Calculated properties

Within GGA-PBEsol, the (110) surface of AuAgIn (I4mm) (9.0 Å film) is found to have a surface energy of 0.71 J/m^2.

Within TM, a neutral missing Ti atom (V$_{Ti}$) (site 4 of 4) in Ti$_4$WAl$_2$C$_3$ (R3m) (40-atom supercell, referenced to the pure elements) (remark: doubtful: it includes the strain energy of another functional's geometry) is found to have a formation enthalpy of 5.60 eV.